BaCoNiP2 in I-4m2; hybrid DFT (HSE06); D(E) averaged from about 0.2 eV below to about 0.2 eV above EF 0.560 states/eV per atom
HfZrTiIn in Pmmm; PBEsol+DMFT; highest long-lived on-site d-electron moment in the paramagnetic (PM) phase 0.297 Bohr magnetons; largest instantaneous d-shell magnetic moment 1.670 Bohr magnetons; effective mass enhancement 1.132
La₃CoGaS₇ in P6₃, neutral interstitial Cu atom, cell size N_atoms = 24; hybrid DFT (HSE06); calculated largest spacing between adjacent energy levels near the Fermi level 1.690 eV; calculated energy of the lowest unoccupied state relative to the highest occupied state 1.690 eV; cell spin magnetic moment 5 Bohr magnetons; highest spin moment of any atom 2.582 Bohr magnetons
Mg₂CdZn₂Se₅(100) slab in I-4m2, 4.1 Å thin film; HISS; CBM depth below vacuum 3.16 eV
BaMnFeP₂, (100)-oriented slab, roughly 8 Å in thickness, outermost Mn sites occupied by Co; vdW-DF2; vacuum work function 3.50 eV
AuSnSb₂ in I-42d; DFT (r2SCAN); a-axis lattice constant 6.411 Å; unit cell dimension c 12.63 Å
Ba₄HfSn₃O₁₂ in R-3m; MACE-MPA-0 (machine-learned potential); ΔEf -2.59 eV per atom
Co₂VSiGe in Cmcm; PBEsol+SOC; magnetic moment per atom 0.17 μ_B/atom